* (101) surface of α-cristobalite SiO2 with 4.9 Q³ silanols per nm², reaction O-SiHMe2* + NH3 → O-SiMe2(NH2)* + H2 (co-reactant's ligand exchange; following O-H* + SiH2Me2 → O-SiHMe2* + H2; the grafted Si is bonded to one O of the surface), 1.63 nm² supercell: rev-vdW-DF2//r2SCAN+rVV10 (remark: not checked against measurements) adsorption energy before reaction (negative if bound) -0.74 eV, reaction energy (from the separated reactants to the separated products) -0.91 eV, reaction energy (from the separated reactants to the adsorbed products, before desorption) -0.98 eV, desorption energy of the gaseous product 0.06 eV